Computed values

- a-InGaZnO₄ obtained at a quenching rate of 3 K ps⁻¹, O atom (bonded to 1 In, 1 Ga and 1 Zn; 3.71 Å from the defect) at an O vacancy (charge 0; the missing O was bonded to 3 In; nearest metals In at 1.7 Å, In at 2.1 Å, In at 2.4 Å, Ga at 2.9 Å and Ga at 3.5 Å): LAK on r2SCAN geometries (remark: such values missed their lab check; a learned potential made the glass) C_Q (e²qQ/h) of ¹⁷O -4.01 MHz